## hydroxylated monoclinic ZrO2(-111), with 4.5 bridging OH per nm², surface O atom (bonded to 2 Zr, and to Zr of the adsorbate; 0.4 Å below the adsorbate-free surface's top heavy atom) beside the adsorbed product of the step (O)2Zr(NEtMe)2* + H2O → (O)2Zr(NEtMe)(OH)* + HNEtMe (earlier: Zr(NEtMe)4 binds at O-H and loses NEtMe as HNEtMe, then the grafted group loses NEtMe as HNEtMe to another O-H), coverage 0.75 per nm²
r²SCAN+rVV10 results
remark: the product may have lower forms
smallest bond length d(O–Zr): 2.02 Å
distance from O to its farthest bonded Zr neighbor: 2.20 Å
interatomic distance of the O-Zr bond (substrate to adsorbate): 2.04 Å